DFT results

Compound; System; Method; ⁷⁵As nuclear quadrupole coupling constant [MHz]; Asymmetry parameter η; Site spin magnetisation (Voronoi-cell integration) [electrons]; PAW-sphere s spin population of the atom [electrons]; Integrated p spin density inside the atomic PAW sphere [electrons]; d-orbital spin population in the atom's PAW sphere [electrons]
gallium arsenide; H interstitial defect next to Ga on the As site, charge 0, spin 1/2, about Cs symmetry, nucleus: As with 4 Ga at 2.44 to 2.46 Å, 4.11 Å from the atom with the most spin, mean of 2 alike; HSE06; 12.4; 0.20; 0.039; 0.002; 0.019; 0.001